At the transition-state theory on HSE06-D3(BJ)//r²SCAN+rVV10 level, the reaction O-H* + Si3H8 → O-SiH2(SiH3)* + SiH4 on a-HfO2 with a surface OH coverage of 6.7 per nm² (surface cell area 1.19 nm², p = 10 Pa) (remark: r2SCAN+rVV10 missed its lab check on sticking probabilities; one patch of a glass that a learned potential made; with estimated vibrations) shows a log10 of the surface reaction rate constant relative to the adsorbed state, k in s⁻¹, T = 250 °C of 1.0. At the transition-state theory on rev-vdW-DF2//r²SCAN+rVV10 level, the reaction NiCp2 → Ni(C5H5)* + C5H5* (NiCp2 = bis(cyclopentadienyl)nickel) at a full inhibitor layer of (dimethylamino)trimethylsilane (bound by SiMe3(NMe2) → SiC5H14N* + ½ H2; 1.9 per nm²) on bare Ru(0001) slab (surface cell area 1.57 nm², p = 10 Pa) (remark: not checked against measurements; from a constrained structure, not a true saddle; the inhibitors move aside, over an unknown barrier; the top may be a constrained point on the way into the layer; with estimated vibrations) shows a log10 of the site-normalised net rate (s⁻¹) at 150 °C, parallel reactions not considered of -7.9, a log10 of the site-normalised net rate (s⁻¹) at 250 °C, parallel reactions not considered of -6.5 and a log10 of the site-normalised net rate (s⁻¹) at 350 °C, parallel reactions not considered of -5.5. According to r²SCAN+rVV10, the reaction [C6H5N]H* + InCp → [C6H5N]In* + CpH (InCp = (cyclopentadienyl)indium) at a full inhibitor layer of aniline (bound by aniline → C6H6N* + ½ H2; 4.5 per nm²), less one molecule per cell, on clean TiN(100) surface (surface cell area 1.78 nm²) has a Bader charge on the reacting N atom in the transition state of -1.32 e, a Bader charge on the reacting H atom in the transition state of 0.33 e, a Bader charge on the reacting In atom in the transition state of 0.76 e and a Bader charge on the reacting C atom in the transition state of -0.18 e. At the transition-state theory on optB88-vdW//r²SCAN+rVV10 level, the reaction O-H* + AlH3(NMe3) → O-AlH2(NMe3)* + H2 (AlH3(NMe3) = trihydrido(trimethylamine)aluminium) at a full inhibitor layer of (dimethylamino)trimethylsilane (bound by SiMe3(NMe2) + H* → SiC3H9* + C2H7N; 2.8 per nm²) on a-SiO2 with a surface OH coverage of 4.1 per nm² (surface cell area 1.45 nm², p = 10 Pa) (remark: not checked against measurements; one patch of a glass that a learned potential made; the slab has a lower form; with estimated vibrations) shows a log10 of the surface reaction rate constant relative to the adsorbed state, k in s⁻¹, T = 250 °C of 0.4. According to r²SCAN+rVV10, the reaction Hf(NMe2)4 → C8H23HfN4* + H* (by C-H scission; Hf(NMe2)4 = tetrakis(dimethylamido)hafnium) at a full inhibitor layer of (dimethylamino)dimethyl(octyl)silane (bound by SiMe2(nOct)(NMe2) → SiC11H26N* + CH3*; 1.3 per nm²) on bare W(110) slab (surface cell area 1.48 nm²) has a Bader charge on the reacting W atom in the transition state of 0.07 e, a Bader charge on the reacting C atom in the transition state of 0.43 e and a Bader charge on the reacting H atom in the transition state of -0.35 e. According to optB88-vdW//r²SCAN+rVV10, the reaction [C2H3O2]* + HfCp2Me2 → Me* + [C2H3O2]Hf(C5H5)2Me* (HfCp2Me2 = bis(cyclopentadienyl)dimethylhafnium) at a full inhibitor layer of acetic acid (bound by AcOH → C2H3O2* + ½ H2; 6.7 per nm²) on bare Cu(111) slab (surface cell area 1.48 nm²) (remark: not checked against measurements; a product has no bond to the surface, and might desorb) has a reaction energy from the separated reactants to the adsorbed products of -0.79 eV. At the transition-state theory on r²SCAN+rVV10 level, H2 adsorbed on a-MoO3 (4.1 OH nm⁻²), modelling the native oxide of molybdenum, bearing the surface product of O-H* + MoF6 → O-MoF5* + HF (surface cell area 1.46 nm², p = 10 Pa) (remark: not checked against measurements; one patch of a glass that a learned potential made; the precursor's own reaction is doubtful) shows a common logarithm of the fraction of sites occupied by the intact molecule at equilibrium at 250 °C, disregarding reactions of -7.4. At the transition-state theory on optB88-vdW//r²SCAN+rVV10 level, the reaction O-H* + MoCl5 → O-MoCl4* + HCl at a full inhibitor layer of butanethiol (bound by BuSH + OH* → C4H9S* + H2O; 3.1 per nm²), less one molecule per cell, on a-Ta2O5 with a surface OH coverage of 4.7 per nm² (surface cell area 1.27 nm², p = 10 Pa) (remark: not checked against measurements; from a constrained structure, not a true saddle; one patch of a glass that a learned potential made; the products lie above the transition state; the slab has a lower form; with estimated vibrations) shows a log10 of the surface reaction rate constant relative to the adsorbed state, k in s⁻¹, T = 400 °C of 5.7. According to transition-state theory on rev-vdW-DF2//r²SCAN+rVV10, MoCl5 adsorbed on a full inhibitor layer of octylphosphonic acid (bound by OctPO3H2 → OctPO3H2*; 4.5 per nm²), less one molecule per cell, on a-Al2O3 with a surface OH coverage of 7.2 per nm² (surface cell area 1.11 nm²) (remark: not checked against measurements; one patch of a glass that a learned potential made; the reference layer relaxed to a lower form; the slab has a lower form; with estimated vibrations) has an Arrhenius E_des for intact molecular desorption at 400 °C of 0.77 eV, a log10 of the rate constant for non-dissociative desorption in s⁻¹ at 250 °C of 9.1, a log10 of the rate constant for non-dissociative desorption in s⁻¹ at 400 °C of 10.8 and a log10 of the rate constant for non-dissociative desorption in s⁻¹ at 550 °C of 11.8. At the transition-state theory on optB88-vdW//r²SCAN+rVV10 level, trichloro(cyclopentadienyl)hafnium adsorbed on Ru(0001) surface covered by disordered RuO2 with 3.8 OH/nm² (Ru native-oxide model) (surface cell area 1.57 nm²) (remark: not checked against measurements; a structure isn't fully relaxed; includes a change of the surface's moments; its electronic state is in doubt; one patch of a glass that a learned potential made) shows an Arrhenius E_des for intact molecular desorption at 250 °C of 1.78 eV, a log10 of the rate constant for non-dissociative desorption in s⁻¹ at 150 °C of -2.2, a log10 of the rate constant for non-dissociative desorption in s⁻¹ at 250 °C of 1.9, a log10 of the rate constant for non-dissociative desorption in s⁻¹ at 350 °C of 4.6 and a log10 of the rate constant for non-dissociative desorption in s⁻¹ at 450 °C of 6.6. At the transition-state theory on rev-vdW-DF2//r²SCAN+rVV10 level, HfCl4 adsorbed on a full inhibitor layer of (3-aminopropyl)triethoxysilane (bound by APTES → SiC9H22NO3* + H*; 1.7 per nm²), less one molecule per cell, on amorphous Si3N4 surface with 4.3 NH2 nm⁻² and 4.3 NH nm⁻² (surface cell area 1.16 nm²) (remark: not checked against measurements; one patch of a glass that a learned potential made; the slab has a lower form; with estimated vibrations) shows an Arrhenius E_des for intact molecular desorption at 250 °C of 2.10 eV, a log10 of the rate constant for non-dissociative desorption in s⁻¹ at 150 °C of -6.3, a log10 of the rate constant for non-dissociative desorption in s⁻¹ at 250 °C of -1.5 and a log10 of the rate constant for non-dissociative desorption in s⁻¹ at 350 °C of 1.8.